Simulation summary

Crystal & Symmetry & Case & Method & Remark & Interstitial Cl–vacancy binding energy without zero-point correction (positive = attractive) [eV] & Vacancy trap binding energy for the chlorine interstitial (attraction positive, r2SCAN ZPVE included) [eV] \\
\hline
cubic V & Im-3m & bound vacancy–chlorine pair, Cl next to 10 V & RPBE on rescaled r2SCAN geometries & not checked against measurements; run without spin, though r2SCAN would give the crystal moments & 2.32 & 2.36 \\
hexagonal Pd2Si & P-62m & Cl bound to the Si vacancy, the lowest of the inequivalent Si sites, Cl next to 9 Pd & r2SCAN+rVV10 on rescaled r2SCAN geometries & not checked against measurements & 2.55 & 2.54 \\